{"formula": "reaction Al(dmap)I2* → Al(dmap)I* + I* on Al/Cu-terminated η2-CuAl(001) (axes b < c < a)", "case": "dmap: 1-dimethylamino-2-propoxide", "xc": "optB88-vdW//rev-vdW-DF2", "remark": "the same calculation in rev-vdW-DF2 missed its lab check", "activation energy (E_a) relative to the adsorbed reactant state [eV]": 0.21, "TS energy vs. gas-phase reactant [eV]": -2.35}
{"formula": "2H-aluminium nitride", "case": "Ca substituting for Al next to Sc substituting for Al, charge 0, spin 1/2, about C1 symmetry, nucleus: Al with 4 N at 1.85 to 1.90 Å, 1.9 Å from the atom with the most spin", "xc": "DD-PBE0 on HSE06 geometries", "remark": "the isotropic part lacks core polarization", "isotropic component of the aluminum-27 hyperfine interaction [MHz]": -28.5, "²⁷Al dipolar hyperfine coupling b (A_∥ = a_iso + 2b) [MHz]": 0.89}